Calculated properties

According to PBE0-D3(BJ), the gas-phase reaction AsBr3 → AsBr2 + Br has an As-Br internuclear distance to the outgoing ligand in the undissociated reactant of 2.331 angstrom, a total Wiberg-Mayer bond index to the leaving ligand of 0.95, an inverse compliance constant of the breaking bond of 186 N/m, a QTAIM charge of the leaving ligand in the reactant of -0.35 e and an electronic dissociation energy to unrelaxed fragments of 265 kJ/mol.